First-principles data

formula	space group	case	method	quadrupole coupling constant of ⁶⁷Zn [MHz]	Voronoi atomic spin population ρ [electrons]
wurtzite ZnO	P6<sub>3</sub>mc	hydrogen–nitrogen defect pair (H<sub>i</sub>–N<sub>O</sub>), charge +1, spin 1/2, about Cs symmetry, nucleus: Zn with 3 O at 1.96 to 1.98 Å and 1 N at 1.98 Å, 1.98 Å from the atom with the most spin, mean of 2 alike	r²SCAN on HSE06 geometries	6.02	0.016